Calculated properties

1. InGaZnO4 (amorphous, low density, 5.53 g/cm³), O atom (neighbours Zn at 2.04 Å (which has 4 O), In at 2.17 Å (5 O), In at 2.22 Å (5 O), In at 2.30 Å (4 O); 2.48 Å from the defect) at an O vacancy (charge +1; the missing O was bonded to 3 In; nearest metals In at 2.1 Å, In at 2.3 Å, In at 2.4 Å, Ga at 3.6 Å and Zn at 3.7 Å): HSE06 on r²SCAN geometries (remark: a learned potential made the glass; this form is never the stable one in HSE06) spin-up minus spin-down s-electron count in the atomic PAW sphere 0.012 electrons, p-electron spin moment of the atom within its PAW sphere 0.061 electrons
2. diamond cubic Si (space group Fd-3m), In on Si's site, net spin 1 μB at charge 0 and 0 μB at charge -1: HISS (remark: from an extrapolated curve; such values missed their lab check) energy released on relaxing charge state 0 from the equilibrium geometry of charge state -1 to its own 0.14 eV, Huang–Rhys factor in charge state 0, starting from the geometry of charge state -1 5.7
3. RuCl2(CO)3 adsorbed on Ru/Si-terminated CsCl-type RuSi(110): RPBE//rev-vdW-DF2 (remark: the same calculation in rev-vdW-DF2 missed its lab check on binding energies) adsorption free energy in the harmonic approximation at 200 °C and 10 Pa 0.25 eV, adsorption free energy in the harmonic approximation at 300 °C and 10 Pa 0.54 eV, adsorption free energy in the harmonic approximation at 400 °C and 10 Pa 0.83 eV
4. reaction Ru(C6H6)(tmm)(g) + 8 N2O(g) → Ru(s) + C6H6(g) + 4 CO2(g) + 3 H2(g) + 8 N2(g), tmm: trimethylenemethane: ωB97M-V with measured sublimation enthalpies (remark: this method missed its lab check) enthalpy of reaction at 298 K -25.99 eV
5. gas-phase dissociative ionization e⁻ + Mo(NtBu)2(NMe2)2 → Mo(NtBu)(NMe2)2 + NtBu⁺ (rearranged) + 2 e⁻: PBE0-D3(BJ)//ωB97X-D3(BJ) (remark: not checked against measurements; a ground state's spin is unsure) thermochemical threshold at 0 K 10.81 eV
6. SiO2 (amorphous, Si:OH = 6:1, model formula Si36O75H6), reaction Si-OH + HF → Si-F + H2O of one molecule with one Si-OH bond, average of 3 typical bonds: r²SCAN+rVV10 (remark: barely checked against measurements; the glass is a bond-switching model; probably about 0.2 eV too low, to judge by coupled cluster on molecules; at some sites a higher saddle may lie on the way) ΔE‡ (relative to the separated gas molecule and glass) 0.59 eV, activation energy relative to the molecule's lowest-energy state next to the bond 1.14 eV
7. a single Mo adatom on Rh(111), unreacted with the surface: PBEsol (remark: the same calculation in r2SCAN+rVV10 missed its lab check) single-atom adsorption strength relative to the gas-phase atom (higher = more strongly bound) 5.67 eV
8. a-HfO2 with a surface OH coverage of 6.7 per nm², (cyclopentadienyl)tris(dimethylamido)hafnium adsorbed on a full inhibitor layer of methanesulfonic acid (bound by MeSO3H + OH* → CH3SO3* + H2O; 4.2 per nm²), less one molecule per cell,, at a gas pressure of 10 Pa, in a 1.19 nm² simulation cell: transition-state theory on ωB97M-V//r²SCAN+rVV10 (remark: not checked against measurements; one patch of a glass that a learned potential made; the reference layer relaxed to a lower form; with estimated vibrations) log10 of the equilibrium site occupancy (fraction of sites) by the intact molecule at 250 °C, neglecting reactions -6.1
9. model SiOCH: methylated a-SiO2, 2.8 Si-CH3 nm⁻², 1.4 OH nm⁻², reaction O-H* + HfCpCl3 → O-HfCl3* + CpH (HfCpCl3 = trichloro(cyclopentadienyl)hafnium), slab cell with a surface area of 1.45 nm²: ωB97M-V//r²SCAN+rVV10 (remark: not checked against measurements; one patch of a glass that a learned potential made; the slab may have a lower form) ΔE_rxn (separated reactants → adsorbed products) -0.80 eV, E(separated products) − E(separated reactants) -0.06 eV, reaction energy between isolated reactants and isolated products, surface annealed -0.17 eV, desorption energy of the gaseous by-product 0.74 eV
10. O vacancy near the interface of monoclinic-phase HfO2(001) on an amorphous SiO2 layer, interface 1, 5.9 Å deep in monoclinic HfO2, 3 bonds to Hf: HISS (remark: one site in one model; shallow levels aren't counted) equilibrium defect charge state for EF at the monoclinic HfO2 VBM 2 e, charge state of lowest formation energy, Fermi level at the CBM of monoclinic HfO2 -2 e
11. gas-phase reaction Sn(NEt2)4 + HF → SnF(NEt2)3 + HNEt2: PBE0-D3(BJ) (remark: not checked against measurements; the reactants first form a complex; the barrier from the reactants' complex may be much higher) apparent enthalpy barrier of the single step at 298 K, relative to infinitely separated reactants -55.3 kJ mol⁻¹, entropy change from separated reactants to the transition state of one step (298 K, 1 bar) -162 J/(mol K)
12. single Sr impurity atom in fluorosilicate glass (FSG) (SiOF) with 7% F, mean of per-cell minimum-energy sites: DD-PBE0 on r²SCAN geometries (remark: not checked against measurements; the glass is a bond-switching model) (2+/0) transition level above the valence band 7.17 eV